Calculated properties

crystal; symmetry; system; theory; surface energy σ [J m-2]
FeB4; Pnnm; (010) surface, 10.5 Å film; DFT-PBEsol; 3.9